Calculated properties

[PBEsol] Pt4Pd3 [Immm], (100) surface, 5.5 Å film: density of states within about 0.2 eV of the Fermi level = 2.070 states/eV per atom
[r2SCAN] orthorhombic WPt₂ [Cmcm, orthorhombic], (001) surface plane, 9.0 Å slab: work function = 5.39 eV
[PBEsol] hexagonal Fe₅Si₃ [P6₃/mcm, hexagonal], Ga replacing Fe (GaFe) (15-fold site), 1 in every 20 substituted (remark: doubtful): net spin moment of the cell = 25.01 μB
[optPBE-vdW] tetragonal Mo₅Pt₄ [I4/mmm, tetragonal]: density of states within about 0.2 eV of the Fermi level = 0.818 states/eV per atom